{"formula": "MgSe2Zn", "sg": "P4/mmm", "xc": "BEEF-vdW", "remark": "without LO-TO splitting", "highest optical phonon frequency at Γ [cm⁻¹]": 206}
{"formula": "AlB3NP3", "sg": "Amm2", "xc": "GFN1-xTB (tight binding)", "remark": "without LO-TO splitting", "highest optical phonon frequency at Γ [cm⁻¹]": 778}
{"formula": "Cl4Sb4Se3Te", "sg": "P3m1", "xc": "rVV10", "remark": "without LO-TO splitting", "highest optical phonon frequency at Γ [cm⁻¹]": 205}
{"formula": "K3SiBr7", "sg": "P4/mbm", "xc": "SevenNet-l3i5 (machine-learned potential)", "remark": "without LO-TO splitting", "highest optical phonon frequency at Γ [cm⁻¹]": 343}
{"formula": "Cd2S3Sn2Te", "sg": "P4mm", "xc": "MACE-MPA-0 (machine-learned potential)", "remark": "without LO-TO splitting", "highest optical phonon frequency at Γ [cm⁻¹]": 274}
{"formula": "HfS2Se2V", "sg": "P-3m1", "xc": "r2SCAN+rVV10", "remark": "without LO-TO splitting", "highest optical phonon frequency at Γ [cm⁻¹]": 344}
{"formula": "LaHI2", "sg": "P63/mmc", "xc": "vdW-DF", "remark": "without LO-TO splitting", "highest optical phonon frequency at Γ [cm⁻¹]": 798}
{"formula": "Co2Mn3Ni7", "sg": "Pmmm", "xc": "MEAM (force field)", "remark": "without LO-TO splitting", "highest optical phonon frequency at Γ [cm⁻¹]": 308}